amorphous multicomponent oxide with In, Ga and Zn cations in a mole ratio of 2:3:1, metal with the most spin at an O vacancy holding one H (charge 0; with one electron trapped on metals) by r2SCAN meta-GGA (remark: not checked against measurements; a learned potential made the glass; this method's Ga and In couplings were 30 to 70% too small in two measured radicals; the isotropic part lacks core polarization; such forms are almost never the stable ones; some sites may ionize in a larger cell) -> isotropic ⁶⁹Ga hyperfine coupling (highest of 4 sites where that is Ga) 3378 MHz, scatter (1σ) of the isotropic ⁶⁹Ga hyperfine coupling (over 4 sites where that is Ga) 889 MHz
oxygen vacancy in amorphous indium–zinc oxide (In:Zn atomic ratio 5:1) by r2SCAN meta-GGA (remark: a learned potential made the glass; not checked against measurements) -> standard deviation over sites of the lowest single-hop barrier (charge +2, the vacancy moves) 0.27 eV